Simulation summary

crystal; space group; method; result
GaTbRb2Si4O12; C2/c, #15; r2SCAN; "electron mass (at 15° from c) 0.50 m_e; electron mass (along b) 0.55 m_e; electron mass (at 15° from the normal to the bc plane) 0.57 m_e"
AgSr2F8; Immm, #71; r2SCAN; "elastic constant (C44) 50.7 GPa; elastic constant (C55) 26.6 GPa; elastic constant (C66) 23.4 GPa"
K2NaLiS2; Ibam; r2SCAN; "electrons per atom (filled shells, K 3p) 6.0; band centre from the valence band top (filled shells, K 3p) -13.30 eV; electrons per atom (filled shells, S 3p) 5.4; band centre from the valence band top (filled shells, S 3p) -0.76 eV"
InScGe; Cmcm, #63; r2SCAN; energy of formation -0.46 eV/atom